| formula | case | method | remark | result |
|---|---|---|---|---|
| thermal ALD of RuAl on Al-terminated RuAl(100) from Ru(EtCp)2, then AlH(CH3)2 | doses: 10 Pa for 2 s then 100 Pa for 10 s, with 5 s purges | a mean-field microkinetic model on RPBE//rev-vdW-DF2 (worse than guessing on published processes) | this model missed its lab check; depends on steps whose barriers are unknown; the model has no sink for the precursor's carbon, so any that stays limits growth; no growth of RuAl; that may be false, as this functional puts deposition too far uphill | net growth per cycle (GPC) of Al at 100 °C 0.00 atoms/nm²; net growth per cycle (GPC) of Ru at 100 °C 0.00 atoms/nm² |
| thermal ALD of Al3Ti on Al-terminated Al3Ti(110) from Ti(N(CH3)2)3Cp, then AlI3, then H2 | doses: 10 Pa for 2 s then 100 Pa for 10 s then 100 Pa for 10 s, with 5 s purges | a mean-field microkinetic model on rev-vdW-DF2 (worse than guessing on published processes) | this model missed its lab check; the model has no sink for the precursor's carbon, so any that stays limits growth; saturation is unsure, as dense layers rebuild the surface; etching, with solid TiC favoured; that may be false, as this functional puts deposition too far uphill | net growth per cycle (GPC) of Al at 300 °C -1.5 atoms/nm²; net growth per cycle (GPC) of Ti at 300 °C -0.50 atoms/nm² |
| thermal ALD of Al3Sc on Al/Sc-terminated Al3Sc(111) from Sc(Me-amd)Cp2, then Al(CH3)3 | doses: 10 Pa for 2 s then 100 Pa for 10 s, with 5 s purges, Me-amd: N,N'-dimethylacetamidinate | a mean-field microkinetic model on optB88-vdW//rev-vdW-DF2 (worse than guessing on published processes) | this model missed its lab check; the model has no sink for the precursor's carbon, so any that stays limits growth; no growth of Al3Sc, with solid C favoured; that may be false, as this functional puts deposition too far uphill; the co-reactant alone keeps depositing its own metal; not yet steady | net growth per cycle (GPC) of Al at 400 °C 0.17 atoms/nm²; net growth per cycle (GPC) of Sc at 400 °C 0.00 atoms/nm² |
| three-step thermal ALD of RhAl with Rh(CH₂CHCH₂)₃, Al(CH₃)₃ and H₂ pulses, in that order, on RhAl(110) with mixed Al–Rh termination | doses: 10 Pa for 2 s then 100 Pa for 10 s then 100 Pa for 10 s, with 5 s purges | a mean-field microkinetic model on r²SCAN+rVV10//rev-vdW-DF2 (worse than guessing on published processes) | this model missed its lab check; the model has no sink for the precursor's carbon, so any that stays limits growth; growth, off the film's composition; the co-reactant alone keeps depositing its own metal | net growth per cycle (GPC) of Al at 400 °C 6.6 atoms/nm²; net growth per cycle (GPC) of Rh at 400 °C 1.2 atoms/nm² |
| thermal ALD of TiAl on Al-terminated γ-TiAl(110) from Ti(N(CH3)2)2Cl2, then Al(CH3)3, then H2 | doses: 10 Pa for 2 s then 100 Pa for 10 s then 100 Pa for 10 s, with 5 s purges | a mean-field microkinetic model on RPBE//rev-vdW-DF2 (worse than guessing on published processes) | this model missed its lab check; growth from the precursor alone may be false; the model has no sink for the precursor's carbon, so any that stays limits growth; saturation is unsure, as dense layers rebuild the surface; no growth of TiAl, with solid C favoured; that may be false, as this functional puts deposition too far uphill; the co-reactant alone keeps depositing its own metal; not yet steady | net growth per cycle (GPC) of Al at 300 °C 0.32 atoms/nm²; net growth per cycle (GPC) of Ti at 300 °C 0.00 atoms/nm² |
| thermal ABC-type ALD of Al₃Ta (A = TaI₅, B = AlI₃, C = H₂) on Al-terminated Al₃Ta(110) | doses: 10 Pa for 2 s then 100 Pa for 10 s then 100 Pa for 10 s, with 5 s purges | a mean-field microkinetic model on rev-vdW-DF2 (worse than guessing on published processes) | this model missed its lab check; growth from the precursor alone may be false; no growth of Al3Ta; that may be false, as this functional puts deposition too far uphill | net growth per cycle (GPC) of Al at 100 °C 0.00 atoms/nm²; net growth per cycle (GPC) of Ta at 100 °C 0.00 atoms/nm²; net growth per cycle (GPC) of Al at 300 °C 0.00 atoms/nm²; net growth per cycle (GPC) of Ta at 300 °C 0.00 atoms/nm²; net growth per cycle (GPC) of Al at 400 °C 0.00 atoms/nm²; net growth per cycle (GPC) of Ta at 400 °C 0.00 atoms/nm² |
| thermal ALD of CuAl2 on Al-terminated θ-CuAl2(001) from Cu(dmap)2, then AlI3, then H2 | doses: 10 Pa for 2 s then 100 Pa for 10 s then 100 Pa for 10 s, with 5 s purges, dmap: 1-dimethylamino-2-propoxide | a mean-field microkinetic model on optB88-vdW//rev-vdW-DF2 (worse than guessing on published processes) | this model missed its lab check; the precursor already loosens a ligand as it lands; the model has no sink for the precursor's carbon, so any that stays limits growth; saturation is unsure, as dense layers rebuild the surface; no growth of CuAl2; that may be false, as this functional puts deposition too far uphill | net growth per cycle (GPC) of Al at 300 °C 0.00 atoms/nm²; net growth per cycle (GPC) of Cu at 300 °C 0.00 atoms/nm²; net growth per cycle (GPC) of Al at 400 °C -0.0095 atoms/nm²; net growth per cycle (GPC) of Cu at 400 °C 0.00 atoms/nm² |